Simulation summary

Formula	Symmetry	Case	Theory	Mean atomic volume [Å³ per atom]
trigonal Mg$_2$Zn$_2$SSe$_3$	P3m1	+1% uniaxial strain along [11-20]	DFT-PBEsol	23.4